Simulation summary

VASP (rev-vdW-DF2) run on SiO2 (ATO, 310 K, 1 bar), 20% Xe in Kr, desorption at 0.02 bar finished: delta loading = 0.390 mmol/g
Our DFT code (PBE-D4) run on CAN-structured AlPO4 molecular sieve under 3.6 bar at 352 K, CF4/N2 mixture with 10% CF4, desorption pressure 0.02 bar finished: delta loading = 0.549 mmol/g